We ran HSE06 on r²SCAN geometries on an O atom (bonded to 2 In, 1 Ga and 1 Zn; 2.51 Å from the defect) at an O vacancy holding two H (charge 0; as two H on metals; the missing O was bonded to 2 In, 1 Ga and 1 Zn; nearest metals Ga at 1.7 Å, Zn at 2.0 Å, In at 2.2 Å, In at 2.6 Å and Zn at 3.3 Å) in a-InGaZnO₄ obtained at a quenching rate of 3 K ps⁻¹ (remark: such values missed their lab check; a learned potential made the glass) and found that its ¹⁷O NMR quadrupolar coupling parameter C_Q is 2.36 MHz.